DFT results

## monoclinic WTa5C2N4 in Cm, no. 8
GGA-PBE results
⟨d⟩ from the W site to its 3 NNs: 2.018 Å